Calculated properties

formula	space group	theory	bulk elastic modulus [GPa]
CrGa₄	Im3̄m, no. 229	r2SCAN	101